Q: What does SOGGA give for Cs4MgCdSn2 (C2/m)?
A: The cell volume per atom is 44.0 A^3/atom.